Q: What does r²SCAN give for a Te_{Cr}⁰ center in CrCsTe₂ (R3̄m) (28-atom supercell, elemental reference states)?
A: The formation energy E_f is 2.27 eV.

Q: What does r²SCAN give for a neutral Sn vacancy in Pt4Sn (C2/c) (30-atom cell, Pt-rich)?
A: The formation energy E_f is 1.24 eV.

Task: estimate the r²SCAN result for a neutral Al vacancy (site 2 of 3) in GaAlAs2 (P3m1) (36-atom cell, from the pure elements) (remark: doubtful).
Answer: formation energy E_f 4.41 eV

Q: What does vdW-DF-cx give for a neutral In vacancy (9-fold site) in Au5In3 (Cmcm) (32-atom cell, Au-rich) (remark: doubtful: it includes the strain energy of another functional's geometry)?
A: The formation energy E_f is 1.59 eV.

Q: What does r2SCAN+rVV10 give for a neutral N vacancy (site 2 of 5) in Zr5V2C2N5 (P1) (28-atom cell, from the pure elements) (remark: doubtful: the cells may differ in a second way, such as a distortion that only some of them made, so their differences needn't come from the stated change)?
A: The formation energy E_f is 3.05 eV.

Q: What does r2SCAN+SOC give for an As_{Sb}⁰ center (next to 4 Ga) in Ga₅In₂As₂Sb₅ (Imm2) (28-atom supercell, elemental reference states) (remark: doubtful: it includes the strain energy of another functional's geometry)?
A: The formation energy E_f is -0.21 eV.

Q: What does MS-PBEl give for a Hᵢ⁰ center in PdIrSi (F4̄3m) (48-atom supercell, elemental reference states) (remark: doubtful: it includes the strain energy of another functional's geometry)?
A: The formation energy E_f is 0.65 eV.

Task: estimate the PBEsol result for an Oᵢ⁰ center in CuBa₂N₂ (I4/mmm) (25-atom supercell, elemental reference states).
Answer: formation energy E_f -1.79 eV

Task: estimate the LDA result for an Oᵢ⁰ center in Pb₂K₂O₃ (I2₁3) (28-atom supercell, elemental reference states) (remark: doubtful: it includes the strain energy of another functional's geometry).
Answer: formation energy E_f -0.70 eV

Task: estimate the MACE-MPA-0 (machine-learned potential) result for a Ni_{Zr}⁰ center in Zn₃Ni₂PtZr₃ (P31m) (27-atom supercell, elemental reference states).
Answer: formation energy E_f 1.98 eV

Task: estimate the mBEEF result for a neutral Al-on-Y antisite (site 2 of 2) in Y2Sc3AlN6 (Pm) (24-atom cell, from the pure elements) (remark: doubtful: it includes the strain energy of another functional's geometry).
Answer: formation energy E_f 1.53 eV

Q: What does MACE-MPA-0 (machine-learned potential) give for a V_{O}⁰ center (site 4 of 7) in H₂Ti₆O₁₃ (C2/m) (42-atom supercell, elemental reference states)?
A: The formation energy E_f is 4.31 eV.

Task: estimate the PET-OMAD-S (machine-learned potential) result for a neutral Sn interstitial in Zr5AlSn3 (P63/mcm) (36-atom cell, from the pure elements).
Answer: formation energy E_f 3.65 eV

Q: What does PBEsol give for a V_{B}⁰ center in MoZr₂B₆ (P6/mmm) (27-atom supercell, elemental reference states)?
A: The formation energy E_f is 1.62 eV.

Q: What does SCAN+rVV10 give for a Liᵢ⁰ center in Al₇GaP₈ (P3m1) (48-atom supercell, elemental reference states) (remark: doubtful: it includes the strain energy of another functional's geometry)?
A: The formation energy E_f is 0.61 eV.

Task: estimate the r²SCAN result for a V_{In}⁰ center (site 2 of 4) in GaIn₂As₃ (Pm) (24-atom supercell, elemental reference states) (remark: doubtful).
Answer: formation energy E_f 3.65 eV

Q: What does r²SCAN give for a Ta_{Zn}⁰ center (next to 12 Zn) in Zn₇Ta (Fm3̄m) (32-atom cell, Ta-rich growth conditions) (remark: doubtful)?
A: The formation energy E_f is -0.31 eV.

Q: What does vdW-DF3-opt2 give for a neutral Ti-on-Zr antisite (site 1 of 2) in Zr3Ti3Au2 (Pmm2) (32-atom cell, from the pure elements) (remark: doubtful: it includes the strain energy of another functional's geometry)?
A: The formation energy E_f is 0.13 eV.

Q: What does r2SCAN+SOC give for a V_{Ir}⁰ center (site 4 of 4) in PtIr₉W₂ (P4/mmm) (48-atom supercell, elemental reference states) (remark: doubtful: it includes the strain energy of another functional's geometry)?
A: The formation energy E_f is 2.22 eV.

Q: What does HSE06 give for a V_{Ni}⁰ center (next to 4 Al, 4 Cu and 6 Ni) in Al₂CuNi₃ (P4/mmm) (24-atom supercell, elemental reference states) (remark: doubtful: it includes the strain energy of another functional's geometry)?
A: The formation energy E_f is 1.05 eV.

Q: What does rVV10 give for a V_{Se}⁰ center (next to 1 Ti and 2 Zr) in Sn₂TiZr₂Se₁₀ (C2/m) (30-atom supercell, elemental reference states)?
A: The formation energy E_f is 2.12 eV.

Q: What does PBEsol give for a neutral Sb vacancy (next to 4 In) in In5Al2P4Sb3 (Cm) (42-atom cell, from the pure elements)?
A: The formation energy E_f is 1.27 eV.

Task: estimate the MACE-MPA-0 (machine-learned potential) result for a V_{Ag}⁰ center (site 3 of 3) in In₆Ag₃Ni (P3m1) (30-atom supercell, elemental reference states).
Answer: formation energy E_f 0.03 eV

Task: estimate the mBEEF result for a neutral Pt vacancy (site 3 of 4) in HfPt9Sn2 (P4/mmm) (24-atom cell, from the pure elements) (remark: doubtful: it includes the strain energy of another functional's geometry).
Answer: formation energy E_f 1.08 eV